Fe2Pt9Zn [P4/mmm] by r2SCAN with spin–orbit coupling => orbital contribution to the Fe magnetic moment with spins oriented along the c axis 0.051 μ_B, Fe orbital magnetic moment (spin quantization axis along b) 0.060 μ_B
MnPd4Zn5 [P4/mmm] by r2SCAN with spin–orbit coupling => orbital contribution to the Mn magnetic moment with spins oriented along the c axis 0.015 μ_B, Mn orbital moment for magnetization along the a axis 0.006 μ_B
MnPd6Cu [P4/mmm] by r2SCAN with spin–orbit coupling => orbital contribution to the Mn magnetic moment with spins oriented along the c axis 0.014 μ_B, Mn orbital moment for magnetization along the a axis 0.015 μ_B
Ni2Pd8Zn [C2/m] by r2SCAN with spin–orbit coupling => Ni orbital magnetic moment (spin quantization axis along [0.06 0 1]) 0.082 μ_B
VNi7As2 [I4/mmm] by r2SCAN with spin–orbit coupling => V orbital moment for magnetization along the a axis 0.003 μ_B
Ni5Ir2Ga [Fmmm] by r2SCAN with spin–orbit coupling => orbital contribution to the Ir magnetic moment with spins oriented along the c axis 0.110 μ_B, orbital contribution to the Ga magnetic moment with spins oriented along the c axis 0.002 μ_B, Ir orbital magnetic moment (spin quantization axis along b) 0.091 μ_B, Ga orbital magnetic moment (spin quantization axis along b) -0.004 μ_B
NiRh4 [Immm] by r2SCAN with spin–orbit coupling => Ni orbital moment for magnetization along the a axis 0.053 μ_B
Ta2FeGa3 [P6_3/mmc] by r2SCAN with spin–orbit coupling => orbital contribution to the Ta magnetic moment with spins oriented along the c axis -0.015 μ_B, Ta orbital moment for magnetization along the a axis -0.019 μ_B
V2CoGe [P21/m] by r2SCAN with spin–orbit coupling => Co orbital magnetic moment (spin quantization axis along [0.53 0 1]) 0.063 μ_B
Fe3IrSi4 [R3] by r2SCAN with spin–orbit coupling => Fe orbital magnetic moment (spin quantization axis along [1 0.83 −0.10]) 0.025 μ_B, Ir orbital magnetic moment (spin quantization axis along [1 0.83 −0.10]) 0.009 μ_B, Fe orbital magnetic moment (spin quantization axis along [0.04 0.39 1]) 0.021 μ_B, Ir orbital magnetic moment (spin quantization axis along [0.04 0.39 1]) 0.009 μ_B
MgCrRu2 [P4/mmm] by r2SCAN with spin–orbit coupling => orbital contribution to the Ru magnetic moment with spins oriented along the c axis 0.034 μ_B, Cr orbital moment for magnetization along the a axis 0.005 μ_B, Ru orbital moment for magnetization along the a axis 0.023 μ_B
MnHf3N4 [I4/mmm] by r2SCAN with spin–orbit coupling => Mn orbital magnetic moment (spin quantization axis along [110]) 0.007 μ_B, Mn orbital magnetic moment (spin quantization axis along [1 −1 0]) 0.007 μ_B
VMn2B4 [Immm] by r2SCAN with spin–orbit coupling => Mn orbital moment for magnetization along the a axis 0.016 μ_B, orbital contribution to the Mn magnetic moment with spins oriented along the c axis 0.013 μ_B
RhPt6Ag [P4/mmm] by r2SCAN with spin–orbit coupling => orbital contribution to the Rh magnetic moment with spins oriented along the c axis -0.030 μ_B, Rh orbital moment for magnetization along the a axis 0.021 μ_B
MnPdAs [Pnma] by r2SCAN with spin–orbit coupling => Mn orbital magnetic moment (spin quantization axis along b) 0.008 μ_B, orbital contribution to the Mn magnetic moment with spins oriented along the c axis 0.008 μ_B
Ni2PtCu5 [I4/mmm] by r2SCAN with spin–orbit coupling => orbital contribution to the Ni magnetic moment with spins oriented along the c axis 0.028 μ_B
Zr2CoRu [P4/mmm] by r2SCAN with spin–orbit coupling => orbital contribution to the Zr magnetic moment with spins oriented along the c axis -0.010 μ_B, Zr orbital moment for magnetization along the a axis -0.008 μ_B
La3FeC4 [C2/m] by r2SCAN with spin–orbit coupling => Fe orbital magnetic moment (spin quantization axis along [−0.27 0 1]) 0.050 μ_B, Fe orbital magnetic moment (spin quantization axis along b) 0.017 μ_B
Hf2Fe5GeB2 [P4/mbm] by r2SCAN with spin–orbit coupling => orbital contribution to the B magnetic moment with spins oriented along the c axis -0.001 μ_B, B orbital moment for magnetization along the a axis -0.002 μ_B
Zr2Co3Zn [R-3m] by r2SCAN with spin–orbit coupling => orbital contribution to the Zr magnetic moment with spins oriented along the c axis -0.012 μ_B, Zr orbital moment for magnetization along the a axis -0.024 μ_B
ZrNi12 [I4/mmm] by r2SCAN with spin–orbit coupling => orbital contribution to the Zr magnetic moment with spins oriented along the c axis -0.008 μ_B, Zr orbital moment for magnetization along the a axis -0.007 μ_B
TlGdSe2 [R-3m] by r2SCAN with spin–orbit coupling => Gd orbital magnetic moment (spin quantization axis along [0.20 0.40 1]) 0.021 μ_B, Gd orbital moment for magnetization along the a axis 0.019 μ_B
ScCo3Ru3P4 [P-6m2] by r2SCAN with spin–orbit coupling => orbital contribution to the Co magnetic moment with spins oriented along the c axis 0.019 μ_B, orbital contribution to the Ru magnetic moment with spins oriented along the c axis -0.010 μ_B, Co orbital magnetic moment (spin quantization axis along [120]) 0.021 μ_B
Rb3ScCr2Se6 [C2/m] by r2SCAN with spin–orbit coupling => Sc orbital magnetic moment (spin quantization axis along [0.40 0 1]) 0.002 μ_B, Cr orbital magnetic moment (spin quantization axis along [0.40 0 1]) 0.003 μ_B, Sc orbital magnetic moment (spin quantization axis along [1 0 −0.05]) 0.001 μ_B, Cr orbital magnetic moment (spin quantization axis along [1 0 −0.05]) 0.001 μ_B